Computed values

r²SCAN+rVV10 run on a single Mo adatom on Cu(111) with In in a quarter of its top layer (remark: not checked against measurements; functionals disagree on its spin; the added element's arrangement is assumed) finished: surface migration energy by the hopping mechanism, easiest direction = 0.457 eV, surface exchange barrier = 1.052 eV